Q: What does vdW-DF2 give for La2FeAlO6 (space group Fm-3m, no. 225) (P = 5 GPa)?
A: The net magnetic moment is 0.50 μB/atom.